| crystal | space group | functional | result |
|---|---|---|---|
| Sc6Co5Al | Immm | r2SCAN meta-GGA | Al local moment -0.05 μ_B |
| HgGa2SeS3 | P1 | r2SCAN meta-GGA | formation enthalpy -0.7 eV atom⁻¹ |
| C7H10N2O5 | P21 | HSE06 hybrid DFT | calculated electronic band gap 5.8 eV |
| Hf4PSe5 | C2/m | r2SCAN meta-GGA | main component Vzz of the EFG tensor at P -0.53 ×10²¹ V/m²; asymmetry parameter η of the P EFG tensor 0.64 |
| C8H17N3O4S2 | P21 | r2SCAN + spin-orbit coupling | VB spin splitting 0.00 meV; spin-splitting energy ΔE (CB) 0.00 meV |
| Rb2NaInI4 | P2/m | HSE06 hybrid DFT | calculated electronic band gap 3.4 eV |
| Y2Pd4AuGe3 | P-4m2 | r2SCAN meta-GGA | interband ε2 at 3 eV 9.5; interband ε2 at 5 eV 6.9 |
| AgBi2Se3Cl | P21/m | r2SCAN+rVV10 | energy separation between the two highest valence bands 0.00 eV |
| Y2RuZn | P4/mmm | r2SCAN meta-GGA | closest Y–Ru contact distance 2.95 Å; closest Y–Zn contact distance 3.09 Å |
| SrCuSF | P4/nmm | r2SCAN meta-GGA | elastic modulus c11 142 GPa; elastic modulus c12 34.2 GPa; elastic modulus c13 53.7 GPa; elastic modulus c33 104 GPa; elastic modulus c44 42.4 GPa; elastic modulus c66 25.6 GPa |
| LaCuTeSe | P21/c | r2SCAN+rVV10 | Te 5s-band center vs. VBM (occupied states) -11.41 eV; n(Te 5p) per atom summed over filled states 4.6; Te 5p-band center vs. VBM (occupied states) -2.96 eV; n(Se 4p) per atom summed over filled states 4.6; Se 4p-band center vs. VBM (occupied states) -3.13 eV |
| Pd6SnAs | P4/mmm | r2SCAN meta-GGA | density of states at the Fermi level with spin-orbit coupling 0.47 per eV per atom |
| ZnSb2O3Br2 | P-1 | r2SCAN+rVV10 | mean Bader charge on zinc atoms 1.29 e; mean Bader charge on antimony atoms 1.89 e; mean Bader charge on oxygen atoms -1.29 e; mean Bader charge on bromine atoms -0.60 e |
| EuIrGe2 | Cmcm | r2SCAN meta-GGA | N_5d(EF) of Eu in states/(eV·Eu atom) 0.47; N_4f(EF) of Eu in states/(eV·Eu atom) 1.07; N_5d(EF) of Ir in states/(eV·Ir atom) 0.49; N_4s(EF) of Ge in states/(eV·Ge atom) 0.042; N_4p(EF) of Ge in states/(eV·Ge atom) 0.34 |
| Sc4CuZn2Al | R-3m | r2SCAN meta-GGA | average Bader volume per Sc atom 12.2 Å^3; average Bader volume per Cu atom 24.4 Å^3; average Bader volume per Zn atom 23.7 Å^3; average Bader volume per Al atom 25.9 Å^3 |
| Mg3CrBr8 | C2/m | r2SCAN+U+rVV10 | largest sphere-integrated spin magnetisation 3.57 μ_B |
| Sr3CaN2I2 | Cm | r2SCAN+rVV10 | mean Bader charge on strontium atoms 1.41 e; mean Bader charge on calcium atoms 1.44 e; mean Bader charge on nitrogen atoms -2.02 e; mean Bader charge on iodine atoms -0.82 e |
| Sc4CoPt3 | Pmmm | r2SCAN meta-GGA | average Bader volume per Sc atom 10.3 Å^3; average Bader volume per Co atom 20.0 Å^3; average Bader volume per Pt atom 25.7 Å^3 |
| Ca2InBiN | P4/mmm | r2SCAN meta-GGA | unscreened Drude plasma energy 3.60 eV; minimum unscreened plasma energy over polarizations 2.89 eV; energy of the lowest-lying plasmon 1.18 eV; interband absorption edge 1.24 eV; transparency window width above the plasmon energy 0.06 eV; solar absorptance of an opaque sample 52 % |
| Y4SbTe3 | Cmmm | r2SCAN+rVV10 | interband ε2 at 0.5 eV 20; interband ε2 at 0.75 eV 4.5; interband ε2 at 1 eV 2.1; interband ε2 at 1.25 eV 1.6; interband ε2 at 1.5 eV 1.5; interband ε2 at 2 eV 2.6 |
| BaBiS3 | P212121 | r2SCAN+rVV10 | electron density-of-states effective mass 2.5 mₑ; effective DOS Nc (T = 300 K) 1e+20 per cm³; gap to the next-higher conduction band 0.00 eV; hole eff. mass 1.6 mₑ; hole DOS effective mass 2.6 mₑ; VB effective density of states at 300 K 1e+20 per cm³ |
| RbH2ICl8 | P-1 | r2SCAN+rVV10 | cell volume per atom 27 A^3/atom |
| Pd2AuBi | P4/mmm | r2SCAN meta-GGA | average Bader volume per Pd atom 17.1 Å^3; average Bader volume per Au atom 19.3 Å^3; average Bader volume per Bi atom 20.2 Å^3 |
| Sc4Ir3Pd | P4/mmm | r2SCAN meta-GGA | n(Sc 3d) per atom summed over filled states 1.8; Sc 3d-band center vs. EF (occupied states) -3.01 eV; n(Ir 5d) per atom summed over filled states 8.1; Ir 5d-band center vs. EF (occupied states) -3.14 eV; n(Pd 4d) per atom summed over filled states 9.3; Pd 4d-band center vs. EF (occupied states) -3.89 eV |